* Zr3CAs (Cmcm, no. 63), (110) slab, 13.3 Å slab: PET-OMAD-S (machine-learned potential) surface energy γ 2.22 J/m^2